| compound | space group | system | functional | remark | heat of formation [eV per atom] |
|---|---|---|---|---|---|
| MgCd5Se5Te | #8 | - | PET-MAD-S 1.6 (machine-learned potential) | - | -0.84 |
| Sn5S7Se3 | P3m1 | P3m1 order with 10% unlike pairs | PET-MAD-S 1.6+D3(BJ) (machine-learned potential) | - | -0.54 |
| RbKNb2O6 | #123 | - | DFT (LDA) | doubtful: it includes the strain energy of another functional's geometry | -2.94 |
| Cu2CdHfO4 | #12 | - | DFT-PBE | - | -1.71 |